Computed values

| formula | symmetry | system | method | remark | result |
|---|---|---|---|---|---|
| corundum (Al2O3) | - | Mg atom occupying an Al lattice site (Mg_Al), spin state with total moment 2 μB for defect charge +1 and 1 μB for defect charge 0 | DD-r²SCAN | such values missed their lab check | vertical emission energy if radiative (electron capture at charge +1) 6.97 eV; vertical photoionization energy (hole release from charge +1) 3.18 eV |
| Si | - | Au-C pair (Au_Si–C_i), spin state with total moment 2 μB for defect charge +1 and 1 μB for defect charge 0 | HISS | the same atoms are lower as another defect; the spin is unsure; such values missed their lab check | vertical emission energy if radiative (electron capture at charge +1) 1.06 eV; vertical photoionization energy (electron release from charge 0) 1.31 eV; vertical emission energy if radiative (hole capture at charge 0) 0.11 eV; vertical photoionization energy (hole release from charge +1) 0.36 eV |
| ordered Hf0.5Zr0.5O2 | Pc, no. 7 | N interstitial defect (N_i), spin state with total moment 1 μB for defect charge 0 and 0 μB for defect charge -1 | HISS | the host also self-traps holes; such values missed their lab check | vertical emission energy if radiative (hole capture at charge -1) 1.36 eV; vertical photoionization energy (hole release from charge 0) 5.10 eV |
| monoclinic HfO2 | P2_1/c, no. 14 | C-La pair (C_O–La_Hf), 3-fold Hf-coordinated O site, mean distance 2.08 Å, total magnetic moment 0 μB for q = +3 and 1 μB for q = +2 | DFT (r2SCAN) | it has rearranged away from the named sites; such energies were too low in their lab check | vertical emission energy if radiative (electron capture at charge +3) 1.15 eV; vertical photoionization energy (electron release from charge +2) 3.82 eV |
| GaP | - | Cu atom occupying a Ga lattice site (Cu_Ga), spin state with total moment 2 μB for defect charge 0 and 1 μB for defect charge -1 | HISS | such values missed their lab check | vertical emission energy if radiative (electron capture at charge 0) 2.01 eV; vertical photoionization energy (electron release from charge -1) 2.29 eV; vertical emission energy if radiative (hole capture at charge -1) 0.25 eV; vertical photoionization energy (hole release from charge 0) 0.53 eV |
| GaN | - | Li-Zn pair (Li_Ga–Zn_Ga), spin state with total moment 1 μB for defect charge -2 and 0 μB for defect charge -3 | DFT (r2SCAN) | the pair isn't bound at some charges; such energies were too low in their lab check | vertical emission energy if radiative (electron capture at charge -2) 0.26 eV; vertical photoionization energy (electron release from charge -3) 1.26 eV; vertical emission energy if radiative (hole capture at charge -3) 1.10 eV; vertical photoionization energy (hole release from charge -2) 2.10 eV |
| β-Ga2O3 | C2/m | Hf on Ga's site next to a vacancy of O, on the Ga site with 6 O neighbours at a mean 2.00 Å and the O site with 3 Ga neighbours at a mean 1.87 Å, net spin 1 μB at charge +2 and 0 μB at charge +1, in a metastable form at charge +2 | HISS | one charge is never the lowest (negative U); the pair isn't bound at some charges; such values missed their lab check | vertical emission energy if radiative (electron capture at charge +2) 1.56 eV; vertical photoionization energy (electron release from charge +1) 4.66 eV |
| hexagonal La2O3 | - | Ni atom occupying a La lattice site (Ni_La), N↑ − N↓ equivalent to 2 μB at q = -1 and 1 μB at q = -2, higher-lying local minimum at q = -1 | hybrid DFT (HSE06) | it has rearranged away from the named sites; such energies were too low in their lab check | vertical emission energy if radiative (electron capture at charge -1) 0.78 eV; vertical photoionization energy (electron release from charge -2) 3.14 eV |
| quartz (SiO2) | P3_221, no. 154 | Ga-Zr pair (Ga_Si–Zr_Si), spin state with total moment 1 μB for defect charge 0 and 0 μB for defect charge -1 | DD-r²SCAN | the pair isn't bound at some charges; such values missed their lab check | vertical emission energy if radiative (electron capture at charge 0) 5.34 eV; vertical photoionization energy (electron release from charge -1) 8.76 eV; vertical emission energy if radiative (hole capture at charge -1) 1.83 eV; vertical photoionization energy (hole release from charge 0) 5.24 eV |
| 2H-MoS2 | P6_3/mmc, no. 194 | Ti atom occupying a Mo lattice site (Ti_Mo), spin state with total moment 0 μB for defect charge 0 and 1 μB for defect charge -1 | DFT (r2SCAN) | such energies were too low in their lab check | vertical emission energy if radiative (electron capture at charge 0) 0.90 eV; vertical photoionization energy (electron release from charge -1) 0.91 eV; vertical emission energy if radiative (hole capture at charge -1) 0.08 eV; vertical photoionization energy (hole release from charge 0) 0.09 eV |
| 4H-SiC | - | Mg-Si pair (Mg_Si–Si_C), on the quasi-cubic site of C and the quasi-cubic site of Si, net spin 1 μB at charge -1 and 0 μB at charge -2 | hybrid DFT (HSE06) | the pair isn't bound at some charges; such energies were too low in their lab check | vertical emission energy if radiative (electron capture at charge -1) 0.44 eV; vertical photoionization energy (electron release from charge -2) 1.09 eV; vertical emission energy if radiative (hole capture at charge -2) 2.05 eV; vertical photoionization energy (hole release from charge -1) 2.70 eV |
| m-ZrO2 | - | Cu atom occupying a Zr lattice site (Cu_Zr), spin state with total moment 1 μB for defect charge -2 and 0 μB for defect charge -3 | hybrid DFT (HSE06) | the host also self-traps holes; such energies were too low in their lab check | vertical emission energy if radiative (hole capture at charge -3) 3.02 eV; vertical photoionization energy (hole release from charge -2) 5.22 eV |
| wurtzite AlN | P63mc | Cr on Al's site, net spin 2 μB at charge +1 and 3 μB at charge 0 | hybrid DFT (HSE06) | such energies were too low in their lab check | vertical emission energy if radiative (electron capture at charge +1) 2.21 eV; vertical photoionization energy (electron release from charge 0) 3.98 eV; vertical emission energy if radiative (hole capture at charge 0) 1.61 eV; vertical photoionization energy (hole release from charge +1) 3.39 eV |
| rutile TiO2 | - | Mn atom occupying a Ti lattice site (Mn_Ti), spin state with total moment 4 μB for defect charge -1 and 5 μB for defect charge -2 | hybrid DFT (HSE06) | depends on the cell's size; the host also self-traps holes; such energies were too low in their lab check | vertical emission energy if radiative (hole capture at charge -2) 1.08 eV |
| InGaZnO4 | P2/m, no. 10 | Sn-vacancy pair (Sn_Ga–V_In), cations ordered, In site, first shell of 6 O with mean distance 2.19 Å, m_tot = 2 μB at q = +2 and 1 μB at q = +1 | DD-r²SCAN | the same atoms are lower as another defect; such values missed their lab check | vertical emission energy if radiative (electron capture at charge +2) 1.51 eV; vertical photoionization energy (electron release from charge +1) 3.96 eV; vertical emission energy if radiative (hole capture at charge +1) 0.12 eV; vertical photoionization energy (hole release from charge +2) 2.57 eV |
| GaAs | - | S-vacancy pair (S_As–V_As), spin state with total moment 1 μB for defect charge +1 and 0 μB for defect charge 0 | hybrid DFT (HSE06) | one charge is never the lowest (negative U); such energies were too low in their lab check | vertical emission energy if radiative (electron capture at charge +1) 0.64 eV; vertical photoionization energy (hole release from charge +1) 0.71 eV |